crystal, space group, system, method, remark, result
dimerized (100) surface of Si0.5Ge0.5 with (2×1) periodicity and one hydrogen atom adsorbed on each dimer atom, -, "surface Si atom (bonded to H, Si and Ge, and to O of the adsorbate; level with the adsorbate-free surface's top heavy atom) beside reacted AlMe2(OiPr) (inserted into a surface Ge-Si bond), coverage 0.82 per nm²", r²SCAN on r²SCAN+rVV10 geometries, one random arrangement of the alloy; other products may be lower, "Bader charge of Si (ground state) 1.38 e; Bader charge of Si (with the core hole, counting its charge) 0.63 e"
bare Ru(0001) surface, -, "Si atom (bonded to 3 H and N) of intact adsorbed SiH3(NiPr2), coverage 0.99 per nm²", r²SCAN on r²SCAN+rVV10 geometries, "at best metastable, as a reacted form is lower", Bader charge of Si (ground state) 2.71 e
Ti2CN, I41/amd, "Si on Ti's site, an ordered alloy", r²SCAN, -, Bader charge of Si 2.90 e; magnetic moment of Si 0.0 μB; relaxation volume -3.1 Å³; shortest Si-N distance 2.01 Å; shortest Si-C distance 2.03 Å
amorphous Al2O3 surface at a coverage of 7.2 OH per nm², -, "Si atom (bonded to 2 H and 2 N) of intact adsorbed SiH2(NMe2)2, coverage 0.90 per nm²", r²SCAN on r²SCAN+rVV10 geometries, "one small patch, and a learned potential made the glass; the surface is metastable, as it has a lower form", "Bader charge of Si (ground state) 2.85 e; Bader charge of Si (with the core hole, counting its charge) 2.39 e; adsorbate's gain of Bader electrons with the core hole (which overstates the charge transfer) 0.12"
an extra Si atom in amorphous Ru37Ta37N26, -, "relaxed from the largest voids, mean over sites", r²SCAN, a learned potential made the glass, Bader charge of Si (at the easiest hop's saddle) 1.01 e; Bader volume of Si (at the easiest hop's saddle) 10.5 Å³; magnetic moment of Si (at the easiest hop's saddle) 0.0 μB; distance from Si to its nearest atom (at the easiest hop's saddle) 1.94 Å
"bare, unpassivated NiSi(010) (space group No. 62, Pnma setting, b shortest)", -, "surface Si atom (bonded to 4 Ni and Si, and to O of the adsorbate; 0.1 Å above the adsorbate-free surface's top heavy atom) beside reacted N2O (split into N2 (on Ni) and O (on Si)), coverage 0.89 per nm²", r²SCAN on r²SCAN+rVV10 geometries, "the thin slab distorts; the surface is metastable, as it has a lower form; other products may be lower", "Bader charge of Si (ground state) 1.08 e; Bader charge of Si (with the core hole, counting its charge) 0.40 e"
beta-Si3N4, "P6_3/m, hexagonal", "phosphorus substitutional on nitrogen (P_N), charge 0, on the N site with 3 Si at 1.73 to 1.74 Å", r²SCAN, -, Bader charge of Si (mean over 3 atoms 2.1 Å from the defect's centre) 2.93 e; Bader charge of N (mean over 4 atoms 2.8 Å from the defect's centre) -2.30 e; Bader charge of Si (one atom 3.0 Å from the defect's centre) 3.08 e; Bader charge of N (mean over 2 atoms 3.1 Å from the defect's centre) -2.31 e; Bader charge of N (one atom 3.3 Å from the defect's centre) -2.33 e; Bader charge of N (mean over 2 atoms 3.4 Å from the defect's centre) -2.31 e
clean (10-10)-oriented AlN surface, -, "Si atom (bonded to 3 C and N) of intact adsorbed SiMe3(NMe2), coverage 1.08 per nm²", r²SCAN on r²SCAN+rVV10 geometries, "at best metastable, as a reacted form is lower", "Bader charge of Si (ground state) 2.83 e; Bader charge of Si (with the core hole, counting its charge) 1.95 e; adsorbate's gain of Bader electrons with the core hole (which overstates the charge transfer) 0.14"